Computed values

LuBiF6 (P-6); r2SCAN; clamped-ion permittivity ε∞ computed with the r2SCAN functional: 2.77
K3P7 (R3m); r2SCAN; clamped-ion permittivity ε∞ computed with the r2SCAN functional: 4.09